Crystal & Symmetry & Theory & Imaginary part of the interband dielectric function at 0.5 eV & Imaginary part of the interband dielectric function at 0.75 eV & Imaginary part of the interband dielectric function at 1 eV & Imaginary part of the interband dielectric function at 1.25 eV & Imaginary part of the interband dielectric function at 1.5 eV & Imaginary part of the interband dielectric function at 2 eV \\
\hline
In$_{4}$La$_{3}$Ge & I4/mcm & DFT (r2SCAN) & 85 & 54 & 34 & 26 & 20 & 16 \\
GaAuMg$_{2}$Sr & I4mm & DFT (r2SCAN) & 43 & 22 & 20 & 20 & 16 & 15 \\
RuRh6Ga & P4/mmm & DFT (r2SCAN) & 122 & 98 & 88 & 89 & 75 & 39 \\
LaBa$_{2}$Se$_{3}$ & P-3m1 & r2SCAN+rVV10 & 20 & 9.2 & 2.5 & 1.1 & 1.7 & 1.2 \\